DFT results

[r2SCAN meta-GGA] triclinic Ga3FeZn8O9N3 (P1, No. 1), (100)-oriented surface: surface energy = 1.19 J/m²
[r2SCAN+rVV10] rhombohedral GaZnPS (R3m, No. 160): shear modulus = 46 GPa, Young's modulus = 118 GPa